Calculated properties

Q: What does PBEsol ΔSCF on r2SCAN+rVV10 geometries give for a Cl atom (in a molecule with no bond to the surface; accepting 2 H bonds from O) of intact adsorbed SiMe3Cl on amorphous InGaZnO4 with 6.9 OH per nm² (coverage 0.86 per nm²) (remark: its lab check passed, but had no case like this; one small patch, and a learned potential made the glass; the surface is metastable, as it has a lower form; partly dissociated, with a bond stretched by over 18%; at best metastable, as a reacted form is lower)?
A: The chlorine 2p3/2 ionisation energy referred to the adsorbate-free surface's vacuum level after calibration against a single measured line is 202.46 eV.